{"formula": "Bi2ZnO5", "sg": "Pbca", "xc": "GLLB-SC", "calculated difference between the direct and fundamental band gaps (GLLB-SC) [eV]": 0.00}
{"formula": "YFe2Al", "sg": "R-3m", "xc": "r²SCAN", "incompressibility [GPa]": 93}
{"formula": "Al8Ge", "sg": "I4/mmm", "case": "Ge self-interstitial", "xc": "r²SCAN", "relaxation volume of one Ge interstitial [Å3]": 33.3, "change in total magnetization of the cell upon insertion of one Ge atom [Bohr magnetons]": 0.00}
{"formula": "Ni2Si3", "sg": "P63/mmc", "xc": "r²SCAN", "mean energy for a set of vacant lattice sites [eV]": 1.68}
{"formula": "Hg2CdSe3", "sg": "Cc", "xc": "r²SCAN+rVV10", "atomic volume [Å3/atom]": 29}
{"formula": "triclinic perovskite bismuth nickelate", "xc": "r²SCAN+U+rVV10", "volumetric mass density [g/cm³]": 9.00, "ΔE vs. competing phases [meV/atom]": 21}
{"formula": "Fe2GeO5", "sg": "P-1", "xc": "r²SCAN+U", "calculated lowest direct bandgap [eV]": 2.23, "calculated energy gap including spin-orbit interaction [eV]": 1.99}
{"formula": "Ta2NbS6", "sg": "C2/m", "xc": "r²SCAN", "shear modulus [GPa]": 21, "modulus of elasticity in tension [GPa]": 52}
{"formula": "Zr2TiAl", "sg": "Fm-3m", "case": "(331) surface", "xc": "r²SCAN", "surface energy γ [J m⁻²]": 1.9}
{"formula": "TiV3", "sg": "Fm-3m", "xc": "r²SCAN", "maximum local magnetic moment [Bohr magnetons]": 1.71, "μ_0M [T]": 0.17, "abs((N_↑ − N_↓)/(N_↑ + N_↓)) at E_F [%]": 3}
{"formula": "calcium manganite", "sg": "Pnma", "xc": "r²SCAN", "shear modulus [GPa]": 114, "modulus of elasticity in tension [GPa]": 288}
{"formula": "AgCuCdSnSe4", "sg": "I-4", "xc": "r²SCAN+rVV10", "remark": "without spin-orbit coupling", "calculated bandgap energy [eV]": 0.1}
{"formula": "Ca3UN4", "sg": "I4/mmm", "xc": "r²SCAN", "shear modulus [GPa]": 80, "modulus of elasticity in tension [GPa]": 199}
{"formula": "HfTi4N4", "sg": "C2/m", "xc": "RPBE", "remark": "−2.22 eV and −3.10 eV on other faces", "N adsorption energy (RPBE) [eV]": -2.76}
{"formula": "strontium metavanadate", "sg": "Pnma", "xc": "r²SCAN+U", "shear modulus [GPa]": 46, "modulus of elasticity in tension [GPa]": 116}
{"formula": "SrTb2O4", "sg": "Pnma", "case": "ion: Cu, by: interstitial, directions: 1", "xc": "a search for hops corrected in HSE06 (with a learned potential, which alone relaxed some or all structures)", "copper interstitial migration energy along the most favorable pathway (HSE06) [eV]": 0.827}
{"formula": "CuAu-I-type Ga2SbAs", "xc": "r²SCAN+rVV10", "area fraction of {001} facets in the Wulff shape [%]": 0.0}
{"formula": "LiIn3As2S2", "sg": "P-4m2", "xc": "r²SCAN", "atomic volume [Å3/atom]": 26}
{"formula": "Zn3BeSe4", "sg": "P-43m", "xc": "r²SCAN+rVV10", "volumetric mass density [g/cm³]": 5.15, "ΔE vs. competing phases [meV/atom]": 16, "cohesive energy E_c [eV per atom]": 3.31}
{"formula": "W2Mo", "sg": "Fmmm", "xc": "r²SCAN", "volumetric mass density [g/cm³]": 16.15, "ΔE vs. competing phases [meV/atom]": 5, "DOS at E_F [per eV per atom]": 0.42}
{"formula": "BaSr2MgSi2O8", "sg": "P-3m1", "case": "(01-11) facet", "xc": "HSE06, as a correction to r²SCAN", "remark": "about 2.3 eV more on a face of like energy", "HSE06 ionisation potential (IP) [eV]": 4.88, "HSE06 electron affinity [eV]": -1.78}
{"formula": "ZnIn4P4S", "sg": "R3m", "case": "P antisite on the S site", "xc": "a hydrogen-like model (on r²SCAN+rVV10's band mass)", "remark": "a hydrogen-like estimate", "acceptor ionization energy [eV]": 0.05, "depth of the defect's deepest level from the nearer band edge [eV]": 0.05}
{"formula": "Hf2Cu2Ga3", "sg": "Cmcm", "xc": "r²SCAN", "atomic volume [Å3/atom]": 16}
{"formula": "TiMoN2", "sg": "Pmmn", "xc": "the RPA on the rivals' mixture (on r²SCAN's orbitals)", "RPA energy with respect to decomposition products [meV/atom]": 38}